Computed values

r2SCAN+rVV10 predicts that the band of the antisymmetric Si-N stretch of N bonded to Hf and two Si (one mode per cell) at the reacting site after the step N-H* + HfI4 → N-HfI3* + HI on β-Si3N4(0001) with 6.0 NH2 and 6.0 NH per nm² (1.5 nm² cell) (remark: the product may have lower forms) has a mean length of the stretching bonds of 1.706 Å, a Cartesian force constant between the bond's two atoms (along the bond) of 18.8 eV/Å² and a share of the named motion in the band of 46 %. rev-vdW-DF2 gives the band of the bend of OH bonded to Ru and Si (mixed with the bend of OH bonded to Si; one mode per cell) at the reacting site before the step O-H* + O-Ru(EtCp)* → (O)2Ru* + EtCpH (earlier: Ru(EtCp)(dmpd) binds at O-H and loses dmpd as Hdmpd; dmpd = 2,4-dimethylpentadienyl) on amorphous SiO2 surface with 4.1 OH groups per nm² (lateral cell size 1.5 nm²) (remark: not checked against measurements; one small patch, and a learned potential made the glass) an infrared intensity (per cell, field normal to the surface) of 1.6 km/mol. HSE06 hybrid DFT gives an interstitial Cr atom (Cr_i) in GaAl7N8 (Cm) (chemically ordered alloy) (remark: a lower state may be missing; less sure for a partly filled d or f shell; the host's gap may be too narrow; this method missed its lab check) a transition level above valence band (0/-1) of 4.83 eV and a transition level below conduction band (0/-1) of 0.40 eV. r2SCAN meta-GGA predicts that Ru solute at the Ir(111)∥bcc-Ta(110) CSL interface (solute coverage 1 atom per 0.77 nm², 6:5 coincidence cell, 19.5° rotation, Ta strained 0.8% and -1.3%) (remark: not checked against measurements; an idealized interface, with no sites tried inside the Ta) has a segregation energy from a substitutional site in bulk Ir (negative if bound) (most stable site) of 0.04 eV. r2SCAN + transition-state theory predicts that one H sitting in an O vacancy of amorphous Sn-Zn oxide having Sn:Zn = 1:1 (average over sites) (remark: a learned potential made the glass; not checked against measurements; in r2SCAN it would probably ionise first at some sites) has a log10 of the lowest-barrier hop's rate per second (charge +1, from H on metal to a hydroxyl, at 100 °C) of 2.3, a log10 of the lowest-barrier hop's rate per second (charge +1, from H on metal to a hydroxyl, at 250 °C) of 5.4 and a log10 of the lowest-barrier hop's rate per second (charge +1, from H on metal to a hydroxyl, at 400 °C) of 7.1. rev-vdW-DF2 gives CO adsorbed on Si-terminated HfSi(210) (axes b < c < a) (remark: this method missed its lab check on binding energies) a harmonic free energy of adsorption at 10 Pa (200 °C) of -0.23 eV, a harmonic free energy of adsorption at 10 Pa (300 °C) of 0.02 eV and a harmonic free energy of adsorption at 10 Pa (400 °C) of 0.26 eV. rev-vdW-DF2 gives hydrogen interstitial in the subsurface region of Mo(110) (1.8 hydrogen atoms per nm², in the most stable of the sites lying 2.15 to 4.3 Å under the surface) an absorption energy (H taken from gaseous ½ H2, negative if exothermic) of 0.62 eV. DD-r2SCAN predicts that a Si–Zr defect pair (Si_Y–Zr_Y) in cubic Y2O3 (Ia-3) (ground-state configuration in each charge state) (remark: its two charges lie on unlike sites or axes; not checked against measurements) has a transition level above valence band (0/-1) of 5.86 eV, a pressure coefficient of the transition level's height above the valence band (0/-1) of 56 meV/GPa and a pressure coefficient of the transition level's depth below the conduction band (0/-1) of -27 meV/GPa. optB86b-vdW on r2SCAN geometries predicts that substitutional Rh (Rh_Os) in Os (P63/mmc) (remark: not checked against measurements) has a solution energy (against bulk Rh) of 0.12 eV. RPBE at r2SCAN's lattice gives an Y–H defect pair (Y_Al–H_i) in AlN (Cs-symmetric defect, net charge +1) a bond length H-N (at the defect) of 1.031 Å and a distance H···N (to the nearest acceptor that the defect's H faces) of 2.104 Å. transition-state theory on RPBE//r2SCAN+rVV10 gives the etch step (*C)3Si• + BCl3(g) → (*C)3SiCl + BCl2(g) (the dangling bond taking Cl from BCl3) on 4H-SiC(0001):H (1 H per top Si) (periodic slab with a lateral area of 0.98 nm²) (remark: r2SCAN+rVV10 missed its lab check on barriers; on the hexagonally stacked one of this polytype's two terraces; semilocal DFT tends to lower or remove radicals' barriers) a log10 of the rate of crossing the barrier in s⁻¹ (from the gas at 1 Torr, per free site, 25 °C) of -15.9, a log10 of the rate of crossing the barrier in s⁻¹ (from the gas at 1 Torr, per free site, 250 °C) of -8.2 and a log10 of the rate of crossing the barrier in s⁻¹ (from the gas at 1 Torr, per free site, 600 °C) of -3.9. r2SCAN + one-dimensional multiphonon theory with HSE06 coupling gives Mg on Ga's site next to a vacancy of Ga in wurtzite GaN (P63mc) (net spin 2 μB at charge +2 and 1 μB at charge +1) (remark: the same atoms are lower as another defect; one charge would lose its carrier to a band; such values missed their lab check badly, and real capture can be far faster) a direct multiphonon capture cross-section at 300 K (hole capture at charge +1) of 6e-21 cm². DD-PBE0 on HSE06 geometries predicts that S on O's site in alpha-Al2O3 (R-3c) (charge +1, spin 1/2, about C2 symmetry, nucleus: O with 4 Al at 1.87 to 2.00 Å, 2.67 Å from the atom with the most spin, mean of 2 alike) (remark: this charge is never the stable one) has an isotropic ¹⁷O hyperfine coupling a of -8.54 MHz, an axial ¹⁷O hyperfine coupling b (A∥ = a + 2b) of -6.52 MHz, a quadrupole coupling eQVzz/h of ¹⁷O of 2.59 MHz and a net spin on the atom (in its Voronoi cell) of 0.036 electrons. B3LYP-D4/C-PCM predicts that the aqueous cleavage of the Si-N bond of SiF3-N(SiH3)2 (a cluster model of silicon nitride) by HF with H3PO4 (3 further explicit waters, etchant at 1 mol/L, its parts already together, associative path) (remark: this method missed its lab check; another of the molecules may react from a side branch more easily; ωB97M-V's Si-N barriers are far below those from measured etch rates) has a Gibbs energy rise at 25 °C (between the two points that set ωB97M-V's barrier) of 37.1 kJ/mol. ωB97X-D3(BJ) predicts that the gas-phase ligand-exchange reaction SnH3Cl + SiH4 → SnH4 + SiH3Cl has a Si-Cl distance (new bond in the second product) of 2.05 Å, a Si-Cl Mayer bond order (new bond in the second product) of 1.13 and a Hirshfeld charge on the Si in the second product of 0.34 e. DD-PBE0 on HSE06 geometries gives a C–La defect pair (C_O–La_Hf) in HfZrO4 (Pc) (polar orthorhombic phase, alternating Hf/Zr (001) layers, charge state 0, S = 1/2, O site coordinated by 2 Hf and 2 Zr (average distance 2.19 Å), approximately C1 symmetry) (remark: this charge is never the stable one) a net spin on all the C atoms of 0.59 electrons, a net spin on all the Hf atoms of 0.03 electrons, a net spin on all the La atoms of 0.02 electrons, a net spin on all the O atoms of 0.28 electrons and a net spin on all the Zr atoms of 0.09 electrons. r2SCAN+rVV10 gives Sc,P-codoped polar orthorhombic HfO2 (Pca2₁) with 6.25% Sc and 6.25% P on the cation sites (no applied stress, one SQS realization with cell contents Hf28Sc2P2O64) a volume per cation site of 33.20 Å³ and a mean polar displacement of the anions from their fluorite sites of 0.213 Å. HSE06 on r2SCAN+rVV10 geometries gives Sr,Nb-codoped polar orthorhombic HfO2 (Pca2₁) with 3.12% Sr and 6.25% Nb on the cation sites (no applied stress, one quasirandom Hf29Nb2SrO64 supercell, lowest-energy route found for polarity inversion of 32 f.u., path unconstrained) (remark: not checked against measurements) a switching barrier of 65.5 meV per formula unit. rev-vdW-DF2 with HSE06 band edges gives N-site Se (Se_N) in InN (atoms exchanged with reservoirs of the pure elements) (remark: an unsure finite-size correction; not converged with the cell's size; not checked against measurements) a formation energy with Fermi level in mid gap of -0.89 eV and a most stable charge with Fermi level in mid gap of 1 e. ωB97X-D3(BJ) predicts that the gas-phase ligand exchange Ir(Me-amd)(CO)2 + Zn(C2H5)2 → Ir(C2H5)(CO)2 + Zn(Me-amd)(C2H5) (Me-amd: N,N'-dimethylacetamidinate) has a reaction entropy at 298 K and 1 bar of -6.8 J/(mol K) and a zero-point contribution to the reaction enthalpy of -3.5 kJ/mol. binary-encounter-Bethe (BEB) theory on Hartree-Fock orbitals with an ωB97M-V threshold gives gaseous Nb(O)H(OiPr)2 (name: hydridodiisopropoxooxoniobium) (remark: not checked against measurements) an electron-impact ionization rate coefficient (Maxwellian electrons, kT = 2 eV) of 2.4e-16 m³/s, an electron-impact ionization rate coefficient (Maxwellian electrons, kT = 3 eV) of 2.6e-15 m³/s, an electron-impact ionization rate coefficient (Maxwellian electrons, kT = 5 eV) of 2.2e-14 m³/s and an electron-impact ionization rate coefficient (Maxwellian electrons, kT = 10 eV) of 1.4e-13 m³/s. ωB97X-D3(BJ) predicts that the transition state for gas-phase ligand exchange between NbF5 and In(CH3)3 to give Nb(CH3)F4 and In(CH3)2F (singlet channel, step 2 out of 2) has a magnitude of the imaginary frequency of 67 cm-1 and a total Hirshfeld charge on the first reactant's atoms of -0.29 e. transition-state theory with Eckart tunneling on PW6B95-D3(BJ)//ωB97X-D3(BJ) predicts that the gas-phase ligand exchange MoH2(EtCp)2 + SiH2Cl2 → MoH(EtCp)2Cl + SiH3Cl (remark: not checked against measurements) has a log10 of the rate constant in cm³ molecule⁻¹ s⁻¹ (100 °C, high-pressure limit) of -30.7, a log10 of the rate constant in cm³ molecule⁻¹ s⁻¹ (200 °C, high-pressure limit) of -27.6, a log10 of the rate constant in cm³ molecule⁻¹ s⁻¹ (300 °C, high-pressure limit) of -25.5 and a log10 of the rate constant in cm³ molecule⁻¹ s⁻¹ (400 °C, high-pressure limit) of -24.0. r2SCAN meta-GGA predicts that an In atom (bonded to 6 O; 3.74 Å from the defect) at interstitial H (charge -1; as H on metal; nearest metals In at 1.9 Å, In at 2.2 Å, Ga at 2.9 Å, Zn at 2.9 Å and In at 3.1 Å) in amorphous oxide with a metal composition of In:Ga:Zn = 10:1:1 (remark: not checked against measurements; a learned potential made the glass; usually not the lowest form at this charge; without the cell's charged background, about 0.2 eV higher per unit of positive charge; with the core hole its sign may differ) has an initial-state In 1s binding-energy shift (relative to its element's mean in the defect-free film) of -0.36 eV and an initial-state In 1s binding-energy shift (relative to the same atom without the defect) of 0.09 eV. r2SCAN+rVV10 gives a freestanding TiO2 thin film with (100) surfaces and 6 cation layers derived from the orthorhombic α-PbO2-type structure (Pbcn) (indexed in a 4.5 × 5.5 × 4.9 Å basis, double-sided H2O adsorption, 1 per side per 27 Å² cell) (remark: not checked against measurements) a mean cation Bader charge in cation layer 1 (counted from the surface, mean of both faces) of 2.30 e, a mean cation Bader charge in cation layer 2 (counted from the surface, mean of both faces) of 2.35 e and a mean cation Bader charge in cation layer 3 (counted from the surface, mean of both faces) of 2.35 e. ωB97M-V//r2SCAN+rVV10 predicts that RuCp2 adsorbed on Ge(100)-(2×1), with one SH and one H on each dimer, and every SH on the same side of the row (molecular adsorbate, areal density 0.78 nm⁻²) (remark: not checked against measurements) has an adsorption energy (negative if bound) of -0.79 eV. r2SCAN+rVV10 gives the reaction B-O + H2 → B-H + H-O of one molecule with one B-O bond in boron-doped amorphous silica (4 B per 15 Si, Si30B8O72 supercell) (for one 1.37 Å B–O bond chosen for a low-energy transition state, attacked B bonded to 3 O, leaving O bonded to 1 B and 1 Si with a bond angle of 124°) (remark: this method missed its lab check on reaction energies; the glass is a bond-switching model) a free energy of reaction (each gas at 1 bar, 25 °C) of 1.20 eV, a free energy of reaction (each gas at 1 bar, 400 °C) of 1.64 eV and a free energy of reaction (each gas at 1 bar, 900 °C) of 2.23 eV. PBEsol on HSE06 geometries gives a F–N defect pair (F_O–N_O) in argutite (GeO2) (q = +1, S = 1/2, approximately C_2v symmetry) a net spin on all the F atoms of 0.00 electrons, a net spin on all the Ge atoms of -0.02 electrons, a net spin on all the N atoms of 0.77 electrons and a net spin on all the O atoms of 0.25 electrons. r2SCAN meta-GGA gives an O atom (bonded to 3 In and 1 Ga; 2.93 Å from the defect) at an O vacancy (charge +2; the missing O was bonded to 2 In and 1 Ga; nearest metals Ga at 2.0 Å, In at 2.1 Å, In at 2.5 Å, In at 3.0 Å and In at 3.2 Å) in amorphous In-Ga mixed oxide with a molar In-to-Ga ratio of 1:2 (remark: not checked against measurements; a learned potential made the glass; without the cell's charged background, about 0.2 eV higher per unit of positive charge; with the core hole its sign may differ) an initial-state O 1s binding-energy shift (relative to its element's mean in the defect-free film) of 0.17 eV and an initial-state O 1s binding-energy shift (relative to the same atom without the defect) of -0.01 eV. r2SCAN on r2SCAN+rVV10 geometries predicts that one N2 molecule in InGaZnO4 in non-crystalline form (bottleneck geometry for a single cell: centre to nearest atom of the empty glass 1.25 Å, shortest guest–glass separation N···O 2.21 Å) (remark: not checked against measurements; a learned potential made the glass; bonds of the glass change; what the saddle joins is unconfirmed; the barrier is only a lower bound for its path; a lower path may be missing) has a barrier to permeation (highest point of the easiest path through the glass, relative to the free gas) of 4.35 eV and a barrier to diffusion (highest point of the easiest path through the glass, relative to the lowest site) of 3.58 eV. BEEF-vdW on rescaled rev-vdW-DF2 geometries predicts that interstitial F beneath the mixed Ru/Si-terminated (110) surface of CsCl-type RuSi (1.4 fluorine atoms per nm², in the most stable of the sites lying 2.15 to 4.3 Å under the surface) (remark: the same calculation in rev-vdW-DF2 missed its lab check on pure metals) has an absorption energy (F taken from gaseous HF minus ½ H2, negative if exothermic) of 4.25 eV and an energy relative to F on the surface of 5.14 eV. RPBE//rev-vdW-DF2 gives the transfer of one oxygen atom from N2O* to the surface, leaving N2*, on Rh(111) initially covered with 1.9 Cp rings/nm² (simulation cell of 1.57 nm² in the surface plane) (remark: the clean surface's cell may differ in width) an energy of the transition state less that on the clean surface, both relative to the gas of -0.18 eV.